{"compound": "Sc2BiSe", "space_group": "C2/m", "method": "DFT-HSE06", "cell volume per atom [Å^3/atom]": 23}
{"compound": "Pb5S2SeTe2", "space_group": "C2/m, #12", "system": "(010) facet, thickness t = 6.5 Å", "method": "DFT-PBEsol", "surface energy γ [J/m^2]": 0.5}
{"compound": "Mg2Si", "space_group": "Pnma", "system": "Ag substituting for Mg (12-fold site), 1 in 16", "method": "DFT-PBEsol", "ΔE_sub [eV]": 0.1}
{"compound": "Ti3Cu2Al4", "space_group": "C2/m, #12", "system": "(110) facet, thickness t = 11.2 Å", "method": "PET-OMAD-S (machine-learned potential)", "surface energy γ [J/m^2]": 2.0}